First-principles data

[GGA-PBEsol] tetragonal Ta₈Ru₃In [No. 123]: density of states within about 0.4 eV of the Fermi level = 0.852 states/eV per atom
[MVS] Mo2CoPtAl8 [R3], -4.5% biaxial strain in the (10-10) plane, other dimensions held: density of states within about 0.4 eV of the Fermi level = 0.315 states/eV per atom
[GGA-PBEsol] trigonal NiCu₁₀Al₃ [No. 156], at 4 GPa (remark: doubtful): density of states within about 0.4 eV of the Fermi level = 0.401 states/eV per atom
[GGA-PBEsol] tetragonal MnFe₂Sn [No. 123]: density of states within about 0.4 eV of the Fermi level = 1.010 states/eV per atom, spin polarisation near the Fermi level = -2.38 %, largest spin moment on one atom = 2.745 μB
[rev-vdW-DF2] trigonal Sc₃TeS₂ [No. 164], -0.75% biaxial strain in the (0001) plane: density of states within about 0.4 eV of the Fermi level = 0.598 states/eV per atom, energy relative to the unstrained cell = 0.963 meV/atom, mean in-plane stress, positive in tension = -0.888 GPa
[GGA-PBEsol] monoclinic Ca₄PtAg [No. 15]: density of states within about 0.4 eV of the Fermi level = 0.639 states/eV per atom
[r²SCAN] CoPdAu2In [P3m1], +2% uniaxial strain along [0001]: density of states within about 0.4 eV of the Fermi level = 0.467 states/eV per atom, largest spin moment on one atom = 2.130 μB, energy relative to the unstrained cell = 2.151 meV/atom, uniaxial stress, positive in tension = 1.517 GPa
[MS-B86bl] trigonal ordered ZrS₀.₅Se₁.₂₅Te₀.₂₅ [No. 156], +1.5% biaxial strain in the (0001) plane, other dimensions held (remark: doubtful): density of states within about 0.4 eV of the Fermi level = 0.231 states/eV per atom
[LDA] tetragonal PtIn₂ [No. 140]: density of states within about 0.4 eV of the Fermi level = 0.406 states/eV per atom
[GGA-PBEsol] monoclinic Cr₃Te₂Se₂ [No. 12], spins alternating (010) planes: density of states within about 0.4 eV of the Fermi level = 0.532 states/eV per atom, largest spin moment on one atom = 2.861 μB, energy relative to the ferromagnetic start = -65.13 meV per Cr atom
[GGA-PBEsol] orthorhombic FeAg₃F₇ [No. 65], +1.8% shear strain between [100] and [001]: density of states within about 0.4 eV of the Fermi level = 0.537 states/eV per atom, spin polarisation near the Fermi level = 35.68 %, largest spin moment on one atom = 3.981 μB, energy relative to the unstrained cell = 0.081 meV/atom, shear stress = 0.137 GPa
[optB88-vdW] monoclinic Al₂W₂O₇ [No. 12], at 10 GPa: density of states within about 0.4 eV of the Fermi level = 0.088 states/eV per atom